K3Bi3NpSe8 (space group R-3m) was studied in r2SCAN+rVV10, where its electron effective mass equals 9.30 m_e.

C₂₂H₄F₈O₂ (space group P-1) was studied in r2SCAN+rVV10, where its electron effective mass equals 3.40 m_e.

Within r2SCAN+U, CuMg₂Co₃O₈ (space group R3m) is found to have an electron effective mass of 7.60 m_e.

Within r2SCAN+rVV10, C₁₀H₁₀Br₂O₂ (space group Cc) is found to have an electron effective mass of 5.70 m_e.

C₁₁H₁₉NO₄ (space group P1) was studied in r2SCAN+rVV10, where its electron effective mass equals 5.10 m_e.

Within r²SCAN, K3Tl2RhO6 (space group C2/m) is found to have an electron effective mass of 0.72 m_e.

K₆PbO₅ (space group I4mm) was studied in r²SCAN, where its electron effective mass equals 0.56 m_e.

Within r2SCAN+rVV10, TlScTe2 (space group P63/mmc) is found to have an electron effective mass of 0.78 m_e.

W3MoSe6S2 (space group P3m1) was studied in r2SCAN+rVV10, where its electron effective mass equals 0.43 m_e.

C₇H₁₁NO₈Sr (space group P-1) was studied in r2SCAN+rVV10, where its electron effective mass equals 19.00 m_e.

Cu₂HgSnSeS₃ (space group Cm) was studied in HSE06+SOC, where its electron effective mass equals 0.11 m_e.

Rb₃OI (space group P6₃/mmc) was studied in r2SCAN+rVV10, where its electron effective mass equals 0.35 m_e.